DFT results

With r²SCAN, we obtain for the (011̄1) Al17 La2 surface (space group R3̄m) a γ_surf of 0.91 J/m2.
Calculations on TiMoC2 (space group R-3m) with GGA-PBEsol yield a density ρ of 7.00 g cm⁻³, a decomposition energy ΔEd (compound minus competing phases) of 103 meV atom⁻¹ and a Fermi-level density of states of 0.32 per eV per atom.
With the study of doping limits (r2SCAN+rVV10, against HSE06's band edges), we obtain for Mg1 N2 Zr1 (space group I4₁/amd) an n-type pinning energy below the CBM of -0.57 eV and an E_pin(p-type) − E_VBM of 1.18 eV.
Calculations on Cl7 Se1 V3 (space group P6₃mc) with r²SCAN yield a density ρ of 3.11 g cm⁻³, a decomposition energy ΔEd (compound minus competing phases) of 21 meV atom⁻¹ and a cohesive energy (E_coh) of 3.85 eV per atom.
Calculations on Ni1 Ru48 W15 (space group Fmm2) with r²SCAN yield a formation energy of -0.04 eV per atom.
Calculations on Ag2 Ge1 Te3 (space group Imm2) with r2SCAN+rVV10 yield a net magnetization of 0.00 μ_B/atom.
Calculations on Ga2 Ni1 Zr6 (space group P6̄2m) with r²SCAN yield a density ρ of 6.89 g cm⁻³, a decomposition energy ΔEd (compound minus competing phases) of 10 meV atom⁻¹, a cohesive energy (E_coh) of 5.38 eV per atom and a Fermi-level density of states of 1.07 per eV per atom.
Calculations on Ge1 In1 Se1 (space group R3̄m) with r2SCAN+rVV10, for its lowest face yield a specific surface energy of 0.13 J/m2 and an ionisation energy (IE) for this crystal face of 5.73 eV.
Calculations on a neutral Bi vacancy in Au1 Bi2 La1 (space group P4/nmm) with r2SCAN+rVV10 yield a M_tot(with vacancy) − M_tot(pristine) of 0.00 μB.
With RPBE, we obtain for the (110) chalcopyrite cadmium germanium diarsenide surface (remark: relaxed again to a volume 12% larger than its try's) an E_ads(H) from RPBE of 0.19 eV.
Calculations on Mo2 V1 (space group C2/m) with r²SCAN yield a net magnetization of 0.00 μ_B/atom.
With r²SCAN, we obtain for C1 Pt1 Ti3 (space group Imma) a bulk modulus K of 194 GPa.
With r2SCAN+U, we obtain for YCoW2O8 (space group P1) (remark: the magnetic order is undecided) a maximum local moment m_max of 2.57 μB, a volume magnetization μ0M of 0.16 T and an energetic preference for ferromagnetism over the lowest-lying alternative ordering of 0.0 meV per magnetic atom.
Calculations on Y2(CN2)3 (space group C2/m) with r2SCANh yield a calculated electronic band gap of 3.47 eV.
Calculations on Ba4 O16 Sn11 Sr1 (space group Pm) with r2SCANh yield a calculated fundamental gap including spin–orbit effects of 2.80 eV, a density ρ of 5.83 g cm⁻³ and a decomposition energy ΔEd (compound minus competing phases) of 96 meV atom⁻¹.
With r2SCAN+rVV10, we obtain for Sr5Bi3O (space group I4/mcm) a formation energy of -1.56 eV per atom.
In experiments on BaS2 (C2/c), the density is 3.84 g/cm³ (YbS2 type, single crystal, X-ray density, X-ray diffraction). Calculations on BaS₂ (barium disulfide) (space group C2/c) with r2SCAN+rVV10 yield a density ρ of 3.82 g cm⁻³, a decomposition energy ΔEd (compound minus competing phases) of 6 meV atom⁻¹ and a cohesive energy (E_coh) of 4.48 eV per atom.
With HSE06, we obtain for MgZn4S5 (space group I-4) a calculated min. direct gap of 3.64 eV.
In the lab, Mn1 O4 V2 (cubic spinel, Fd-3m) shows a density of 4.76 g/cm³ (pycnometry). Calculations on Mn1 O4 V2 (space group I4₁/amd) with r²SCAN yield a density ρ of 4.82 g cm⁻³, a decomposition energy ΔEd (compound minus competing phases) of -44 meV atom⁻¹ and a cohesive energy (E_coh) of 5.90 eV per atom.
With HSE06, we obtain for Sc2V4O9 (space group P-3c1) a calculated electronic band gap of 2.50 eV.
Calculations on the (001) F19 Fe10 O1 surface (space group Amm2) with r2SCAN+U (remark: may be polar) yield a γ_surf of 0.66 J/m2.
Calculations on the (113) Pd6 Ta1 Zn1 surface (space group P4/mmm) with r²SCAN yield an E_vac − EF of 4.72 eV.
Calculations on the (001) Ca23 Cr1 O32 Sn4 surface (space group P2/m) with r²SCAN yield a γ_surf of 0.76 J/m2.
Calculations on Cu in an interstitial position in Ga2 Ge1 Mg1 N4 (space group I4̄2m) with a hydrogen-like model (on r2SCAN's band mass) (remark: a hydrogen-like estimate) yield a donor transition level below the conduction band minimum of 0.03 eV.